Simulation summary

Calculations on a neutral Se vacancy (next to 3 Cr) in Cr3GaHfSe8 (space group R3m) (26-atom cell) with HSE06 hybrid DFT (remark: doubtful: the moment doesn't fit the electron count, so bands are partly filled on this k-mesh) yield a theoretical HOMO-LUMO energy gap ΔEHL of 0.000 eV, a M_tot per cell of 19.75 Bohr magnetons and a highest spin magnetic moment among all atomic sites of 3.555 Bohr magnetons.
Calculations on orthorhombic ordered InP0.75Sb0.25 (space group Pmm2) with MS1 yield a theoretical HOMO-LUMO energy gap ΔEHL of 0.153 eV.
Calculations on Ca-site Rh (Rh_{Ca}) in orthorhombic calcium orthostannate (Ca2SnO4) (space group Pbam) (1 out of 8) with HSE06 hybrid DFT yield a theoretical HOMO-LUMO energy gap ΔEHL of 2.894 eV, a M_tot per cell of 3 Bohr magnetons and a highest spin magnetic moment among all atomic sites of 2.402 Bohr magnetons.
With r2SCAN+D3(BJ)-ATM, we obtain for a neutral vacancy on the Al sublattice (V_{Al}) (site 2 of 3) in orthorhombic indium gallium aluminum nitride (InGaAl3N5) (space group Imm2) (simulation box of 50 atoms) a theoretical HOMO-LUMO energy gap ΔEHL of 0.840 eV.
With HSE06 hybrid DFT, we obtain for Ru substituting for S in GaS (space group R-3m) (1 in 14) a theoretical HOMO-LUMO energy gap ΔEHL of 1.187 eV, a M_tot per cell of 2 Bohr magnetons and a highest spin magnetic moment among all atomic sites of 1.727 Bohr magnetons.
With HSE06 hybrid DFT, we obtain for Pb-site Ga (Ga_{Pb}) in tetragonal lead titanate (with 25% gallium) a theoretical HOMO-LUMO energy gap ΔEHL of 1.347 eV, a M_tot per cell of 1 Bohr magnetons and a highest spin magnetic moment among all atomic sites of 0.409 Bohr magnetons.
With HSE06 hybrid DFT, we obtain for Si-site Au (Au_{Si}) in C40 tungsten disilicide (1 out of 18) a theoretical HOMO-LUMO energy gap ΔEHL of 0.000 eV.
With DD-RSH-CAM, we obtain for a neutral vacancy on the Pb sublattice (V_{Pb}) in orthorhombic lead hafnate (PbHfO3) (space group Ima2) (simulation box of 30 atoms) a theoretical HOMO-LUMO energy gap ΔEHL of 2.729 eV.
With r2SCANh, we obtain for a neutral vacancy on the Si sublattice (V_{Si}) in monoclinic MgZn3Si2O8 (space group C2) (simulation box of 28 atoms) a theoretical HOMO-LUMO energy gap ΔEHL of 2.268 eV, a M_tot per cell of 4 Bohr magnetons and a highest spin magnetic moment among all atomic sites of 0.751 Bohr magnetons.
Calculations on Se-site As (As_{Se}) in tetragonal Zn2OSe (space group I-42d) (1 out of 8) with HSE06 hybrid DFT yield a theoretical HOMO-LUMO energy gap ΔEHL of 0.708 eV, a M_tot per cell of 1 Bohr magnetons and a highest spin magnetic moment among all atomic sites of 0.291 Bohr magnetons.
Calculations on Br substituting for O in zircon-type LuVO4 (space group I41/amd) (1 in 24) with r2SCAN meta-GGA yield a theoretical HOMO-LUMO energy gap ΔEHL of 0.811 eV.
With HSE06 hybrid DFT, we obtain for Sb substituting for Pb in MgPbSn2Te4 (space group P2/m) (1 in 4) a theoretical HOMO-LUMO energy gap ΔEHL of 0.000 eV and a highest spin magnetic moment among all atomic sites of 0.375 Bohr magnetons.
With r2SCAN+D3(BJ)-ATM, we obtain for monoclinic Ga7AlP2Sb6 (space group Cm) a theoretical HOMO-LUMO energy gap ΔEHL of 0.000 eV.
Calculations on Sn-site C (C_{Sn}) (site 4 of 6) in orthorhombic ordered Si0.5Sn0.5 (space group Pmm2) (with 4.17% carbon) with DFT (PBEsol) yield a theoretical HOMO-LUMO energy gap ΔEHL of 0.000 eV.
Calculations on a neutral vacancy on the Ga sublattice (V_{Ga}) (site 2 of 6) in monoclinic Ga8N7P (space group Cm) (simulation box of 32 atoms) with DD-r2SCANH yield a theoretical HOMO-LUMO energy gap ΔEHL of 0.000 eV, a M_tot per cell of 1 Bohr magnetons and a highest spin magnetic moment among all atomic sites of 0.213 Bohr magnetons.
With HSE06 hybrid DFT, we obtain for Hf substituting for Nb in LiNbO3 (space group Pm) (1 in 6) a theoretical HOMO-LUMO energy gap ΔEHL of 2.353 eV, a M_tot per cell of 1 Bohr magnetons and a highest spin magnetic moment among all atomic sites of 0.753 Bohr magnetons.